tetragonal As3AuCa2Pd4 (space group #115) / r2SCAN meta-GGA / abs. cross section per particle volume (small sphere in water, 400–700 nm) 27 μm²/μm³ / abs. cross section per particle volume (small sphere in water, 700–1350 nm) 7.1 μm²/μm³
Co3Sb4O6F6 (space group R3) / r2SCAN+U / average Bader charge of Co 1.51 e / average Bader charge of Sb 2.06 e / average Bader charge of O -1.31 e / average Bader charge of F -0.82 e